| Compound | Space group | Method | Result |
|---|---|---|---|
| CeCoCd | No. 63 | r²SCAN | interband ε2 (0.5 eV) 31; interband ε2 (0.75 eV) 39; interband ε2 (1 eV) 41; interband ε2 (1.25 eV) 41; interband ε2 (1.5 eV) 39; interband ε2 (2 eV) 31 |
| NiPt2Ag | R3m | r²SCAN | magnetisation 0.28 T; spin polarisation at Fermi level -45 % |